Calculated properties

## cyclo[C(C(CH3)2)CH(O)CHC(CH2)CHCH]_ad → cyclo[C(C(CH2)(CH3))CH(O)CHC(CH2)CHCH]_ad + H_ad on the (0001) surface of Ru
r2SCAN+rVV10//rev-vdW-DF2 results
remark: not checked against measurements
reaction energy (each species adsorbed separately): -0.89 eV

## HCl(a) → Cl(a) + H(a) on the Mo(110) surface predosed with carbon to a coverage of 5.3 atoms/nm², 1.12 nm² cell
r2SCAN+rVV10//rev-vdW-DF2 results
remark: not checked against measurements; an adsorbed state may be short-lived; the surface itself rearranges; the layer rearranges into a lower form than its reference; the layer has a lower arrangement that the search missed
reaction energy (each species adsorbed separately): -2.69 eV